Calculated properties

r²SCAN predicts that tetragonal Ti3RuIr2 intermetallic [P4/mmm] has a L* of 79, an a* coordinate in CIELAB color space of -1, a CIELAB b* of 0.00 and a CIELAB chroma of 2.
r²SCAN gives tetragonal chromium cobalt zinc carbide (CrCo2ZnC) [P4/mmm] a mean interband ε″ (800–2500 nm) of 21.